Y8Ge5Sn [I-4], neutral Ge vacancy (site 1 of 2), 28-atom cell by r2SCAN+SOC -> density of states within about 0.4 eV of the Fermi level 0.575 states/eV per atom
Co$_3$Ti$_2$Ge(10-10) surface [P6$_3$/mmc], 4.2 Å film by DFT (LDA) (remark: doubtful: it includes the strain energy of another functional's geometry) -> surface energy 2.9 J/m2
NiHfSi(10-11) surface [R-3m], 7.0 Å film by DFT-r2SCAN -> work function 4.1 eV
In$_8$N$_3$As$_5$ [I-4m2], Ge atom occupying an As lattice site (Ge$_{As}$) (site 1 of 2), 1 in 10 by DFT-r2SCAN -> lattice constant a 8.021 Å, lattice constant c 11.46 Å, mean distance from the doped site to its 4 nearest neighbours 2.616 Å, change in volume per atom 0.039 %
Ti$_4$HfN$_4$(001) surface [I4/m], 4.2 Å film by DFT-HSE06 (remark: doubtful) -> density of states within about 0.2 eV of the Fermi level 0.297 states/eV per atom
Mo$_5$W$_4$Zr(101) surface [P4/mmm], 6.2 Å film by DFT-HSE06 -> theoretical band gap 0.0 eV
GaPd$_{12}$Mg$_3$ [P4/mmm] by vdW-DF-cx -> density of states within about 0.4 eV of the Fermi level 0.805 states/eV per atom
InSrGeH [P3m1], neutral Sr vacancy defect (Vac$_{Sr}$), 36-atom cell, from the pure elements by DFT-r2SCAN (remark: doubtful) -> formation energy 4.0 eV